Calculated properties

With PBE+D3(BJ), we obtain for Sb<sub>2</sub>O<sub>2</sub>BrI (#99) a formation enthalpy of -1.13 eV/atom.

Calculations on stannite copper manganese tin sulfide with SevenNet-0 (machine-learned potential) yield a formation enthalpy of -0.43 eV/atom.